r2SCAN run on Cr1 Ir2 Rh6 (space group C2/m) finished: electric field gradient (EFG) Vzz at chromium nuclei = 1.74 ×10²¹ V/m², asymmetry parameter of the electric field gradient at Cr = 0.46, size of the Cr NMR quadrupolar coupling CQ = 6.30 MHz, highest nuclear quadrupole resonance frequency of chromium = 3.26 MHz
r2SCAN run on Lu3C2H (space group Immm) finished: electric field gradient (EFG) Vzz at carbon nuclei = -0.67 ×10²¹ V/m², asymmetry parameter of the electric field gradient at C = 0.74, electric field gradient (EFG) Vzz at hydrogen nuclei = 0.16 ×10²¹ V/m², asymmetry parameter of the electric field gradient at H = 0.20, size of the H NMR quadrupolar coupling CQ = 0.011 MHz, highest nuclear quadrupole resonance frequency of hydrogen = 0.009 MHz
r2SCAN run on Mg1 Pd5 Sc6 (space group Immm) finished: electric field gradient (EFG) Vzz at magnesium nuclei = -0.28 ×10²¹ V/m², asymmetry parameter of the electric field gradient at Mg = 0.14, size of the Mg NMR quadrupolar coupling CQ = 1.37 MHz, highest nuclear quadrupole resonance frequency of magnesium = 0.409 MHz
r²SCAN+U run on Mn2 O24 P6 Sb1 Ti3 (space group R3) finished: electric field gradient (EFG) Vzz at antimony nuclei = -3.87 ×10²¹ V/m², asymmetry parameter of the electric field gradient at Sb = 0.00, size of the Sb NMR quadrupolar coupling CQ = 50.8 MHz, highest nuclear quadrupole resonance frequency of antimony = 15.2 MHz
r2SCAN run on Au4 In1 Zn1 (space group P2_1/m) finished: electric field gradient (EFG) Vzz at zinc nuclei = -3.67 ×10²¹ V/m², asymmetry parameter of the electric field gradient at Zn = 0.98, size of the Zn NMR quadrupolar coupling CQ = 10.8 MHz, highest nuclear quadrupole resonance frequency of zinc = 2.88 MHz, electric field gradient (EFG) Vzz at indium nuclei = 4.12 ×10²¹ V/m², asymmetry parameter of the electric field gradient at In = 0.53
r2SCAN run on Au2 O4 Zn1 (space group I4_1/amd) finished: electric field gradient (EFG) Vzz at zinc nuclei = 1.10 ×10²¹ V/m², asymmetry parameter of the electric field gradient at Zn = 0.00, size of the Zn NMR quadrupolar coupling CQ = 3.25 MHz, highest nuclear quadrupole resonance frequency of zinc = 0.975 MHz, electric field gradient (EFG) Vzz at oxygen nuclei = -16.1 ×10²¹ V/m², asymmetry parameter of the electric field gradient at O = 0.04
r2SCAN run on Hf2V4Ga3C3 (space group C2/c) finished: electric field gradient (EFG) Vzz at hafnium nuclei = 4.43 ×10²¹ V/m², asymmetry parameter of the electric field gradient at Hf = 0.85, size of the Hf NMR quadrupolar coupling CQ = 361 MHz, highest nuclear quadrupole resonance frequency of hafnium = 71.3 MHz
r2SCAN run on Ba3 O9 Te2 (space group R-3c) finished: electric field gradient (EFG) Vzz at barium nuclei = 3.78 ×10²¹ V/m², asymmetry parameter of the electric field gradient at Ba = 0.62, size of the Ba NMR quadrupolar coupling CQ = 21.6 MHz, highest nuclear quadrupole resonance frequency of barium = 11.4 MHz, electric field gradient (EFG) Vzz at tellurium nuclei = 11.3 ×10²¹ V/m², asymmetry parameter of the electric field gradient at Te = 0.00
r2SCAN run on Am1 Cu1 O1 Te1 (space group P4/nmm) finished: electric field gradient (EFG) Vzz at copper nuclei = 0.16 ×10²¹ V/m², asymmetry parameter of the electric field gradient at Cu = 0.00, size of the Cu NMR quadrupolar coupling CQ = 0.860 MHz, highest nuclear quadrupole resonance frequency of copper = 0.430 MHz, electric field gradient (EFG) Vzz at oxygen nuclei = -0.94 ×10²¹ V/m², asymmetry parameter of the electric field gradient at O = 0.00
r2SCAN run on C54 TiGe2 (space group Fddd) finished: electric field gradient (EFG) Vzz at titanium nuclei = -1.93 ×10²¹ V/m², asymmetry parameter of the electric field gradient at Ti = 0.40, size of the Ti NMR quadrupolar coupling CQ = 11.5 MHz, highest nuclear quadrupole resonance frequency of titanium = 2.43 MHz, electric field gradient (EFG) Vzz at germanium nuclei = -10.5 ×10²¹ V/m², asymmetry parameter of the electric field gradient at Ge = 0.44
r2SCAN run on Ag2 Au1 Sr5 (space group I4/mcm) finished: electric field gradient (EFG) Vzz at silver nuclei = -4.87 ×10²¹ V/m², asymmetry parameter of the electric field gradient at Ag = 0.16
r2SCAN run on ZrNb2Mn3 (space group P4/mmm) finished: electric field gradient (EFG) Vzz at zirconium nuclei = -7.02 ×10²¹ V/m², asymmetry parameter of the electric field gradient at Zr = 0.00, size of the Zr NMR quadrupolar coupling CQ = 29.9 MHz, highest nuclear quadrupole resonance frequency of zirconium = 8.97 MHz, electric field gradient (EFG) Vzz at niobium nuclei = 2.91 ×10²¹ V/m², asymmetry parameter of the electric field gradient at Nb = 0.00